At the DD-PBE0 on HSE06 geometries level, the complex formed by interstitial oxygen and an arsenic dopant on a silicon site in 4H-silicon carbide (4H polytype, charge 0, spin 1/2, on the quasi-cubic site of Si, about C1 symmetry, nucleus: C with 4 Si at 1.88 to 1.90 Å, 3.6 Å from the atom with the most spin) (remark: this charge is never the stable one; probably depends on the cell's size) shows an isotropic HFCC for ¹³C of 32.6 MHz, a b(¹³C) (where A∥ = a + 2b) of 0.26 MHz and an atomic spin population (Voronoi partitioning) of 0.006 electrons.